DFT results

Within PET-OMAD-S (machine-learned potential), Ba1 Ga1 Pd2 Sb1 (P4/nmm) is found to have an elastic constant C44 of 15.87 GPa, a Voigt-Reuss-Hill Poisson ratio ν_VRH of 0.382, a polycrystalline longitudinal elastic wave velocity vl of 3.598 km s⁻¹, a speed of sound (shear waves, polycrystal) of 1.574 km s⁻¹ and a Debye characteristic temperature from elastic data of 188.1 K.
Within DFT-PBEsol, Ni3 O4 Sr1 (Pm-3n) is found to have a mean density of states in a window of roughly ±0.4 eV centred on EF of 0.535 states/eV per atom.
Within DFT-PBEsol, N substituting for C (site 2 of 2) in beta-Nb2C (P-31m) (1 in 9) is found to have a mean density of states in a window of roughly ±0.4 eV centred on EF of 0.452 states/eV per atom.
Within DFT (LDA), Sr3Al2As4 (C2/m) (remark: doubtful: it includes the strain energy of another functional's geometry) is found to have a ΔHf of -1.01 eV per atom.
A (101) film of CaCl2 (about 14 Å thick, with Br for the outermost Cl) was studied in hybrid DFT (HSE06), where its calculated minimum direct band gap equals 5.688 eV.
Within MS0, a substitutional boron impurity at the carbon site (B_C) in C1 Ge3 Si4 (I-42m) (1/8 substitution) is found to have a calculated widest DOS gap near the Fermi level EF of 0.746 eV and a calculated energy gap between occupied and unoccupied states of 0.000 eV.
Within DFT (r2SCAN), In1 La5 Se4 (I4/m) is found to have a mean density of states in a window of roughly ±0.2 eV centred on EF of 0.451 states/eV per atom.
Within DFT-PBEsol, a (100) film of RuCoNiAl (about 7 Å thick) is found to have a mean density of states in a window of roughly ±0.2 eV centred on EF of 1.291 states/eV per atom, an electron spin polarization in an energy window around EF of -36.41 % and a largest on-site spin moment of 1.431 μB.
A neutral bromine-on-plutonium antisite defect (Br_Pu) in plutonium tribromide (Cmcm) (24-atom simulation cell) was studied in rVV10, where its mean radial displacement of the defect's first coordination shell (positive outward) equals 0.142 Å and its greatest distance moved by any host atom equals 0.355 Å.
A neutral missing francium atom (V_Fr) in F6 Fr1 Mn1 Rb1 (F-43m) (36-site supercell, all Δμ = 0 relative to the elemental phases) was studied in DFT (r2SCAN), where its defect formation enthalpy ΔHf equals 7.06 eV.
Within HSE12, Na substituting for Cu in Au3Cu (Pm-3m) (1 in 8) is found to have a mean density of states in a window of roughly ±0.4 eV centred on EF of 0.224 states/eV per atom.
TaNbMoS5Se (P1) was studied in HSE06+D3(BJ), where its ΔHf equals -1.14 eV per atom.
Be2 Hg1 Se4 Zn1 (Cm) was studied in CHGNet 0.3.0 (machine-learned potential), where its atomic volume equals 21.4 Å³/atom.
Within DFT (LDA), the (110) surface of TiRhCoSn (F-43m) (8.7 Å film) (remark: not the ground state; doubtful) is found to have a WF of 4.26 eV.
A substitutional titanium impurity at the antimony site (Ti_Sb) in potassium metaantimonate (Fd-3m) (1/8 substitution) was studied in DFT-PBEsol, where its M_tot per cell equals 1 μB and its largest on-site spin moment equals 0.112 μB.
The (100) surface of Hg3STe2 (Imm2) (6.7 Å film) was studied in DFT (LDA), where its electron affinity (EA) equals 4.29 eV.
Al3 Hf2 Ru1 (P63/mmc) was studied in DFT-PBEsol, where its ΔHf equals -0.57 eV per atom.
a (001)-oriented scheelite-type lutetium phosphate surface (slab thickness = 13.7 Å) was studied in WC, where its electron affinity (EA) equals 2.03 eV.
A substitutional antimony impurity at the aluminum site (Sb_Al) (site 1 of 3) in Al6 Mn1 (Cmcm) (1/24 substitution) was studied in HSEsol, where its mean density of states in a window of roughly ±0.4 eV centred on EF equals 0.196 states/eV per atom.
Cr1 N4 Ta1 Ti2 (P2/m) was studied in DFT (r2SCAN), where its atomic volume equals 9.7 Å³/atom.
Within DFT-PBEsol, a (001)-oriented Ca1 Pb4 S5 surface (Immm) (slab thickness = 10.4 Å) is found to have an electron affinity (EA) of 3.79 eV.
Within DFT (r2SCAN), a (10-10)-oriented Hf1 In1 Ir1 surface (P-62m) (slab thickness = 8.8 Å) is found to have a WF of 4.23 eV.
A freestanding sheet of Hf3 S2 Se6 Ti1 (C2/m) (2L) was studied in HSE06+D3, where its calculated minimum direct band gap equals 0.946 eV.
Within r²SCAN+rVV10, a (11-20)-oriented Co1 F6 Rh1 surface (R-3) (slab thickness = 9.9 Å) is found to have an ionization potential (IP) of 7.73 eV.
Within HISS, a thin (010)-oriented layer of Hf1 In2 (ca. 14 Å thick) is found to have a calculated E_gap of 0.00 eV.
A neutral molybdenum-on-tungsten antisite defect (Mo_W) in C4 Mo3 W1 (Pmn21) (32-atom simulation cell) was studied in DFT (r2SCAN), where its mean density of states in a window of roughly ±0.4 eV centred on EF equals 0.199 states/eV per atom.
Within hybrid DFT (HSE06), a (11-20)-oriented As1 La1 Pd1 surface (P63/mmc) (slab thickness = 6.5 Å) is found to have a calculated E_gap of 0.35 eV.
A substitutional indium impurity at the silver site (In_Ag) in Ag2 La1 Pd4 (I4/mmm) (1/8 substitution) was studied in DFT (r2SCAN), where its a equals 6.864 Å, its unit cell dimension c equals 5.453 Å, its ⟨dNN⟩ (dopant site, 10-fold coordination) equals 2.806 Å and its volume change per atom equals 0.620 %.
Within hybrid DFT (HSE06), a (001)-oriented In1 Mg1 Sr3 surface (Cmcm) (slab thickness = 5.8 Å) (remark: doubtful: it includes the strain energy of another functional's geometry) is found to have a specific surface energy of 0.46 J/m^2.
Within DFT (r2SCAN), Hf5 Pd1 Sb1 Ti1 (Pmm2) is found to have a density ρ of 12.13 g/cm³, a mean distance to the closest neighbouring atom of 2.738 Å, an a of 5.439 Å, a cell parameter along the b axis of 5.465 Å, a unit cell dimension c of 5.381 Å and an average bond length from Ti to its 14 closest atoms of 3.152 Å.
Al1 In1 Ti2 (P4/mmm) was studied in DFT-PBEsol (remark: without LO-TO splitting), where its ω_max(Γ) equals 327 cm⁻¹.
A neutral rhodium-on-germanium antisite defect (Rh_Ge) in Ge2 Rh1 Ru1 Sr2 (P-4m2) (24-site supercell, all Δμ = 0 relative to the elemental phases) was studied in PET-OMat-S (machine-learned potential) (remark: doubtful: it relaxed to a cell whose proportions differ from the given one's by over 8%), where its defect formation enthalpy ΔHf equals 2.54 eV.